amorphous Ga-Zn oxide (Ga:Zn = 2:1), hydroxyl's O at an O vacancy holding two H (charge +2) | HSE06 ΔSCF on r2SCAN geometries (remark: a learned potential made the glass; some sites include a lasting rearrangement of the glass) | intersite spread in the chemical shift of the O 1s photoelectron binding energy (1σ, 8 sites) 0.50 eV
non-crystalline In-Ga oxide of metal composition In:Ga = 3:1, O atom (of those within 4 Å) whose 1s level changes most at an O vacancy (charge +2) | r2SCAN ΔSCF (remark: not checked against measurements; a learned potential made the glass; some sites aren't minima in HSE06; some sites include a lasting rearrangement of the glass) | intersite spread in the chemical shift of the O 1s photoelectron binding energy (1σ, 35 sites) 0.41 eV
amorphous In-Ga-Zn oxide (In:Ga:Zn = 1:4:1), O atom (of those within 4 Å) whose 1s level changes most at interstitial H (charge -1) | r2SCAN ΔSCF (remark: not checked against measurements; a learned potential made the glass; some sites include a lasting rearrangement of the glass; most sites probably have a lower form) | intersite spread in the chemical shift of the O 1s photoelectron binding energy (1σ, 32 sites) 0.39 eV